Computed values

| compound | symmetry | lab value | method | result |
|---|---|---|---|---|
| RuTeS | Pnma, no. 62 | - | r2SCAN+rVV10 | theoretical density 7.18 g/cm3; decomposition energy (negative if stable) 216 meV atom⁻¹; atomisation energy per atom 4.45 eV per atom |
| Zr₅O₃ | C2/c, no. 15 | - | r²SCAN | theoretical density 6.82 g/cm3; decomposition energy (negative if stable) 59 meV atom⁻¹; atomisation energy per atom 6.78 eV per atom; electronic DOS g(EF) 0.25 per eV per atom |
| CoWN₂ | Cmcm, no. 63 | - | r²SCAN | theoretical density 11.48 g/cm3; decomposition energy (negative if stable) 117 meV atom⁻¹; atomisation energy per atom 5.80 eV per atom |
| Co₃Cd₃In₄ | R3̄m, no. 166 | - | r²SCAN | theoretical density 7.91 g/cm3; atomisation energy per atom 2.50 eV per atom; electronic DOS g(EF) 0.399 per eV per atom |
| Ta2VN5 | Pnma | - | r²SCAN | theoretical density 9.07 g/cm3; decomposition energy (negative if stable) 209 meV atom⁻¹; atomisation energy per atom 6.55 eV per atom |
| RbTlGe₂Te₃ | C2, no. 5 | - | r2SCAN+rVV10 | theoretical density 5.04 g/cm3; decomposition energy (negative if stable) 158 meV atom⁻¹; atomisation energy per atom 2.95 eV per atom |
| BaTa₃GaN | P4/nmm, no. 129 | - | r²SCAN | theoretical density 9.44 g/cm3; decomposition energy (negative if stable) 238 meV atom⁻¹; atomisation energy per atom 6.03 eV per atom; electronic DOS g(EF) 0.79 per eV per atom |
| Mg₂Zn₂SiN₄ | Cmcm, no. 63 | - | r²SCAN | theoretical density 4.46 g/cm3; decomposition energy (negative if stable) 95 meV atom⁻¹; atomisation energy per atom 4.07 eV per atom |
| Zn2In2Se5 | Pc | - | r2SCAN+rVV10 | theoretical density 5.51 g/cm3; decomposition energy (negative if stable) 10 meV atom⁻¹; atomisation energy per atom 3.21 eV per atom |
| NiGeWO₆ | P321, no. 150 | - | r2SCAN+U | theoretical density 7.67 g/cm3; decomposition energy (negative if stable) 88 meV atom⁻¹ |
| CoGa₂VTe₆ | P3̄m1, no. 164 | - | r2SCAN+rVV10 | theoretical density 6.21 g/cm3; decomposition energy (negative if stable) 58 meV atom⁻¹; atomisation energy per atom 3.43 eV per atom; electronic DOS g(EF) 0.37 per eV per atom |
| FeF₃ | P6₃/mmc, no. 194 | FeF3 (hexagonal): density = 3.52 g/cm³ | r2SCAN+U | theoretical density 3.25 g/cm3; decomposition energy (negative if stable) 152 meV atom⁻¹ |
| CaFeC | P42/nnm | - | r²SCAN | theoretical density 3.63 g/cm3; decomposition energy (negative if stable) 326 meV atom⁻¹; atomisation energy per atom 4.62 eV per atom; electronic DOS g(EF) 0.40 per eV per atom |
| Ni₄Pd₁₃Sn₃ | P4mm, no. 99 | - | r²SCAN | theoretical density 11.12 g/cm3; decomposition energy (negative if stable) 29 meV atom⁻¹; atomisation energy per atom 4.37 eV per atom; electronic DOS g(EF) 0.37 per eV per atom |
| Pd₂SnBi₂ | Cmcm, no. 63 | - | r2SCAN+rVV10 | theoretical density 10.69 g/cm3; decomposition energy (negative if stable) 69 meV atom⁻¹; atomisation energy per atom 3.77 eV per atom; electronic DOS g(EF) 0.50 per eV per atom |
| Cu₄SiO₆ | I4̄2d, no. 122 | - | r2SCAN+U | theoretical density 5.22 g/cm3; decomposition energy (negative if stable) 69 meV atom⁻¹ |